Task: estimate the r2SCAN+rVV10 result for monoclinic AgGeSiP3 in Cc.
Answer: formation energy -0.1 eV per atom

Q: What does DFT (r2SCAN) give for SrNb2O6 in P21/c?
A: The formation energy is -3.1 eV per atom.

Q: What does DFT (r2SCAN) give for hexagonal strontium gold arsenide (SrAuAs) in P63/mmc?
A: The formation energy is -1.1 eV per atom.

Q: What does DFT (r2SCAN) give for TiCu3 in Pmmn?
A: The formation energy is -0.1 eV per atom.